DFT results

| Formula | Case | Method | Remark | Result |
|---|---|---|---|---|
| bare molybdenum (110) substrate | band of the symmetric C-H stretch of CH3 bonded to three Mo (one mode per cell) at the reacting site after the step NMe2* → NMe* + CH3* (earlier: NMe2 is adsorbed alone), supercell cross-section 1.1 nm² | r2SCAN+rVV10 | not checked against measurements; the product may have lower forms | per-cell infrared absorption intensity for light polarized normal to the surface 0.4 km/mol |
| β-Si<sub>3</sub>N<sub>4</sub>(0001) (NH<sub>2</sub>: 6.0 nm⁻², NH: 6.0 nm⁻²) | band of the rock of NH2 bonded to Si (the higher in wavenumber of 2 such; one mode per cell) at the reacting site after the step N-H* + HfCp(NMe2)3 → N-Hf(C5H5)(NMe2)2* + HNMe2, supercell cross-section 1.5 nm² | PBEsol | not checked against measurements; the product may have lower forms | per-cell infrared absorption intensity for light polarized normal to the surface 1.9 km/mol |
| α-cristobalite SiO2(101) with 4.9 single silanols per nm² | band of the Si-O stretch of O bonded to Ru and Si (mixed with the bend of CH bonded to two C and Ru; C-C stretch of CH bonded to two C and Ru; 2 modes per cell) at the reacting site before the step O-Ru(C5H5)* + H2O → O-Ru(OH)* + CpH (earlier: RuCp2 binds at O-H and loses Cp as CpH), 1.6 nm² cell | r2SCAN+rVV10 | not checked against measurements | per-cell infrared absorption intensity for light polarized normal to the surface 230 km/mol |
| Ge(100)-(2×1), with one H on each dimer atom | band of the skeletal bend at N bonded to two C and Hf (mixed with the torsion of CH3 bonded to C; skeletal bend at Hf bonded to Ge and three N; the lower in wavenumber of 2 such; one mode per cell) at the reacting site after the step Ge-H* + Hf(NEtMe)4 → Ge-Hf(NEtMe)3* + HNEtMe, 1.3 nm² cell | rev-vdW-DF2 | not checked against measurements; the product may have lower forms | per-cell infrared absorption intensity for light polarized normal to the surface 0.5 km/mol |
| amorphous InGaZnO4 with 6.9 OH per nm² | band of the Ga-O stretch of O bonded to Ga and Ti (mixed with the Ti-O stretch of OH bonded to Ga and Ti; Ti-Cl stretch of Cl bonded to Ti; one mode per cell) at the reacting site after the step O-H* + TiCl4 → O-TiCl3* + HCl, 1.2 nm² cell | PBEsol | not checked against measurements; one small patch, and a learned potential made the glass; the product may have lower forms; rough, from few k-points | infrared intensity per cell, sum of the two in-plane polarizations 32 km/mol |
| uncovered GaN(10-10) | band of the antisymmetric deformation of CH3 bonded to N (mixed with the umbrella of CH3 bonded to N; 17 modes per cell) at the reacting site after the step Hf(NMe2)4 → Hf(NMe2)3* + NMe2*, supercell cross-section 1.0 nm² | r2SCAN+rVV10 | not checked against measurements; the product may have lower forms | per-cell infrared absorption intensity for light polarized normal to the surface 20 km/mol |
| hydroxylated α-Al2O3(0001), with 15.3 bridging OH per nm² | band of the O-H stretch of hydrogen-bonded OH bonded to two Al (2 modes per cell) at the reacting site before the step O-H* + HfBr4 → O-HfBr3* + HBr, 1.4 nm² cell | r2SCAN+rVV10 | not checked against measurements | per-cell infrared absorption intensity for light polarized normal to the surface 0.5 km/mol |
| Si<sub>0.25</sub>Ge<sub>0.75</sub>(001)-2×1 (clean) | band of the rock of SiH2 bonded to C and Si (mixed with the motion of the slab's own bonds; one mode per cell) at the reacting site after the step SiH3CH3(g) → SiH2CH3* + H* (at the two atoms of one dimer (bare Si and bare Si)), supercell cross-section 2.5 nm² | rev-vdW-DF2 | not checked against measurements; the product may have lower forms | per-cell infrared absorption intensity for light polarized normal to the surface 0.5 km/mol |
| bare rhodium (111) substrate | band of the rock of CH3 bonded to O (2 modes per cell) at the reacting site before the step OMe* + H* → MeOH (earlier: MeOH dissociates at a bond to H), supercell cross-section 1.0 nm² | r2SCAN+rVV10 | not checked against measurements | per-cell infrared absorption intensity for light polarized normal to the surface 0.1 km/mol |
| zinc-blende ZnS(110) with 1 ML of H<sub>2</sub>S (one per surface Zn), one-third dissociated into SH and H | band of the skeletal bend at Mo bonded to Cl, two O and S (one mode per cell) at the reacting site after the step S-H* + MoO2Cl2 → S-MoO2Cl* + HCl, supercell cross-section 1.2 nm² | r2SCAN+rVV10 | not checked against measurements; the product may have lower forms | per-cell infrared absorption intensity for light polarized normal to the surface 0.0 km/mol |
| Ru(0001) with 0.25 ML of O in hcp hollows, (2×2) | band of the antisymmetric deformation of CH3 bonded to Al and Ru (the higher in wavenumber of 2 such; one mode per cell) at the reacting site after the step AlMe3 → AlMe2* + Me*, supercell cross-section 1.0 nm² | PBEsol | not checked against measurements; the product may have lower forms | per-cell infrared absorption intensity for light polarized normal to the surface 0.0 km/mol |
| Si<sub>0.5</sub>Ge<sub>0.5</sub>(001)-2×1 (clean) | band of the scissor of SiH2 bonded to two Si (mixed with the antisymmetric deformation of SiH3 bonded to Si; one mode per cell) at the reacting site after the step Si2H6(g) → Si2H5* + H* (at the two atoms of one dimer (bare Si and bare Si)), supercell cross-section 2.5 nm² | PBEsol | not checked against measurements; the product may have lower forms; rough, from few k-points | infrared intensity per cell, sum of the two in-plane polarizations 2.1 km/mol |
| hydroxylated (-111) surface of monoclinic HfO<sub>2</sub> with 2.3 terminal OH/nm² and 2.3 bridging OH/nm² | band of the bend of CH bonded to two C and Ru (mixed with the C-C stretch of CH bonded to two C and Ru; the 3rd highest in wavenumber of 6 such; 2 modes per cell) at the reacting site after the step O-H* + RuCp2 → O-Ru(C5H5)* + CpH, supercell cross-section 1.3 nm² | PBEsol | not checked against measurements; the product may have lower forms | per-cell infrared absorption intensity for light polarized normal to the surface 0.0 km/mol |
| clean Si(001)-(2×1) surface | band of the Ge-H stretch of GeH bonded to Ge and two Si (one mode per cell) at the reacting site after the step Ge2H6(g) → Ge2H5* + H* (at the two atoms of one dimer (bare Ge and bare Ge)), supercell cross-section 2.4 nm² | PBEsol | not checked against measurements; the product may have lower forms | per-cell infrared absorption intensity for light polarized normal to the surface 13 km/mol |
| bare copper (111) substrate | band of the rock of CH3 bonded to Si (mixed with the antisymmetric Si-C stretch of CH3 bonded to Si; the 2nd highest in wavenumber of 3 such; 2 modes per cell) at the reacting site after the step SiMe3(NMe2) → SiMe3* + NMe2*, supercell cross-section 0.9 nm² | r2SCAN+rVV10 | not checked against measurements; the product may have lower forms | per-cell infrared absorption intensity for light polarized normal to the surface 0.1 km/mol |
| saturated AlN(10-10) with one Al–OH bond per topmost Al and one N–H bond per topmost N | band of the O-H stretch of weakly hydrogen-bonded OH bonded to Al (3 modes per cell) at the reacting site before the step O-H* + SiMe3(NMe2) → O-SiMe3* + HNMe2, supercell cross-section 0.9 nm² | r2SCAN+rVV10 | not checked against measurements | per-cell infrared absorption intensity for light polarized normal to the surface 42 km/mol |
| bare Ir(111) | band of the Ir-C stretch of CH3 bonded to Ir (one mode per cell) at the reacting site before the step Me* → CH2* + H* (earlier: Me is adsorbed alone), 1.0 nm² cell | r2SCAN+rVV10 | not checked against measurements | per-cell infrared absorption intensity for light polarized normal to the surface 0.1 km/mol |
| pristine m-ZrO<sub>2</sub>(-111) surface | band of the antisymmetric deformation of CH3 bonded to Si (mixed with the antisymmetric deformation of CH3 bonded to N; 7 modes per cell) at the reacting site after the step SiMe3(NMe2) → SiMe3* + NMe2*, supercell cross-section 1.3 nm² | r2SCAN+rVV10 | not checked against measurements; the product may have lower forms | per-cell infrared absorption intensity for light polarized normal to the surface 6.4 km/mol |